Formula  Space group  System  Theory  Remark  Result
cupric molybdate-III  P-1, #2  (010) face, 9.7 Å thick film  optB88-vdW  not the ground state  density of states within about 0.2 eV of the Fermi energy 0.440 states/eV per atom; spin polarization around the Fermi energy -33.49 %; maximum atom-resolved spin moment 0.519 μB
ZnInGaSe3Te  P1  -  r2SCAN  -  unit-cell parameter a 5.867 Å; b-axis lattice constant 5.876 Å; cell parameter along the c axis 6.905 Å
Sc2PdCu  P4/mmm, #123  (110) face, 6.9 Å thick film  HSE06  -  computed band gap 0.00 eV
TiNb7  I4/mmm  -  PET-OMAD-S (machine-learned potential)  -  min. optical phonon freq. at Γ (imag. as negative) 102.3 cm-1